At the PBEsol level, ScAlN2 (P4/mmm) (+3.6% uniaxial strain along [110]) shows a cell length a of 3.079 Å, a cell length c of 4.274 Å, a density of 4.101 g/cm^3, an average nearest-neighbour interatomic distance of 2.130 Å, a shortest Al–neighbor distance in the first coordination shell of 2.130 Å and a maximum distance from Al to its first-shell neighbors of 2.223 Å.
According to r²SCAN, purple plague (AuAl2) (Fm-3m) has an electron-phonon coupling constant λ of 0.351 and an electronic MFP λe (T = 300 K) of 18.36 nm.
Measurements on GaP (F-43m) find a hole mass of 0.6 m_e (cubic). According to PBE, zinc-blende GaP (F-43m) has a mh* (harmonic average over directions) of 0.214 mₑ.
According to PBEsol, cristobalite-type boron arsenate (6 GPa) has an elastic stiffness coefficient c33 of 134.2 GPa, an elastic stiffness coefficient c44 of 62.68 GPa, a VRH Poisson's ratio of 0.257, a vL (polycrystal) of 5.752 km s⁻¹, a polycrystalline shear wave velocity of 3.289 km s⁻¹ and a Debye temperature (elastic) of 496.9 K.